We ran HSE06 on r²SCAN geometries on an O atom (bonded to 2 In, 1 Ga and 1 Zn; 3.24 Å from the defect) at an O vacancy (charge 0; the missing O was bonded to 2 In and 2 Zn; nearest metals Zn at 1.5 Å, Zn at 1.9 Å, In at 1.9 Å, In at 2.4 Å and Ga at 3.5 Å) in amorphous InGaZnO4 cooled from the melt at 270 K/ps (remark: such values missed their lab check; a learned potential made the glass; the sign means little, as η is near 1) and found that its ¹⁷O quadrupolar coupling constant C_Q is -1.76 MHz.